Simulation summary

[r2SCAN+rVV10] La2CoTiS5 (space group P21/c): volume = 20.3 Å^3/atom
[r2SCAN+U] CuNi4O5 (space group I4/m): shear elastic modulus = 93 GPa, E-modulus = 242 GPa